Simulation summary

DFT (r2SCAN) run on Sc₄RhCo₂Zn (R3̄m, rhombohedral) finished: density of states within about 0.4 eV of the Fermi level = 0.585 states/eV per atom, spin polarisation near the Fermi level = -2.29 %, largest spin moment on one atom = 1.358 μB
HSEsol run on Zr₂Ir₂NiCuAl₂ (P4̄m2, tetragonal), hafnium-on-zirconium substitution, 12.5% Hf doping (remark: doubtful: the cells may differ in a second way, such as a distortion that only some of them made, so their differences needn't come from the stated change) finished: density of states within about 0.4 eV of the Fermi level = 0.463 states/eV per atom
r²SCAN+rVV10 run on TaRu₃B (Pm3̄m, cubic), neutral boron vacancy defect, calculated in a cell of 35 atoms finished: density of states within about 0.4 eV of the Fermi level = 0.352 states/eV per atom
hybrid DFT (HSE06) run on ordered Zr₁.₅Ti₀.₅MoN₃ (P1̄, triclinic) finished: density of states within about 0.4 eV of the Fermi level = 0.277 states/eV per atom